- Mo(CH2CHCH2)(CO)2/Mo(111): rev-vdW-DF2 (remark: this method missed its lab check) formation energy (reference phases: Mo(s), CH4(g), H2O(g), H2(g)) 3.02 eV
- CH3NHCH2 adsorbed on Ru(10-11): rev-vdW-DF2 (remark: this method missed its lab check) formation energy E_f with respect to gaseous CH4, NH3 and H2 0.58 eV
- N on O's site in amorphous InGaZnO4 (cooled at 270 K/ps), at an O site originally bonded to Zn at 1.93 Å, In at 2.06 Å, In at 2.13 Å, Fermi level at the conduction band minimum, against ½N2 and ½O2: HSE (remark: a learned potential made the glass; not checked against measurements, and a related check on crystals missed; one site in one model) formation energy in charge state -1 4.74 eV